{"compound": "SiH2Cl2 on GaN(0001) with H bonded to the outermost Ga layer, one free Ga site per four", "system": "coverage 0.95 per nm², reacted: split into SiH2Cl (on Ga and H) and Cl (on Ga), 1 Si-Cl bond opened", "method": "rev-vdW-DF2//r2SCAN+rVV10", "remark": "not checked against measurements; the slab has an unscreened polarization field; other products may be lower", "reactive adsorption energy from the gas (negative if exothermic) [eV]": -1.04}